Rh5Mn in P4/mmm, No. 123
functional: r²SCAN
density of states within about 0.4 eV of the Fermi level: 1.122 states/eV per atom
largest spin moment on one atom: 3.370 μB

CuCr2S4 in I41/amd
functional: optB88-vdW
density of states within about 0.4 eV of the Fermi level: 0.411 states/eV per atom
spin polarisation near the Fermi level: 79.76 %
largest spin moment on one atom: 2.734 μB

La3In3ZrTe8 in R-3m, No. 166, at the lattice parameters of Y3In3ZrTe8
functional: PBEsol
density of states within about 0.4 eV of the Fermi level: 0.196 states/eV per atom
shear modulus (Hill average): 23.15 GPa
Young's modulus (Hill average): 56.61 GPa
elastic constant C11: 59.92 GPa
elastic constant C12: 14.74 GPa
elastic constant C13: 23.23 GPa

Mn3PtN in P-4m2, No. 115
functional: mBEEF
density of states within about 0.4 eV of the Fermi level: 0.419 states/eV per atom
largest spin moment on one atom: 3.517 μB